[r2SCAN+rVV10] H-terminated Si(001)-(2×1) stepped surface whose SB step edges are rebonded, reaction SiH4(g) + H* → SiH3* + H2(g) (exchange with a surface group; the molecule's Si atom gives one of its own H atoms to the leaving group, and takes the surface's) at a surface Si atom that is rebonded to a step, lateral cell area of 4.73 nm²: transition-state interatomic distance of the Si–Si bond made in the reaction = 3.64 angstrom, d(Si–H) at the TS (bond formed) = 2.89 angstrom, transition-state interatomic distance of the H–H bond made in the reaction = 1.14 angstrom, TS bond length r(Si–H), shortest of 3 bonds broken in the reaction = 1.50 angstrom, TS bond length r(Si–H), longest of 3 bonds broken in the reaction = 1.65 angstrom, lower bound on ν‡ (imaginary mode, absolute value) = 1068 cm-1